Simulation summary

low-density a-InGaZnO₄ (ρ = 5.53 g/cm³), Ga atom (bonded to 4 O; 3.00 Å from the defect) at an O vacancy holding one H (charge -1; as H on metal; the missing O was bonded to 2 In and 1 Zn; nearest metals Zn at 1.7 Å, In at 1.7 Å, In at 2.3 Å, Zn at 3.2 Å and In at 3.3 Å); HSE06 on r2SCAN geometries (remark: such values missed their lab check; a learned potential made the glass; metals trap two of the electrons, and in HSE06 such forms are almost never as stable as charge +1); ⁷¹Ga quadrupole coupling constant (C_Q) 21.8 MHz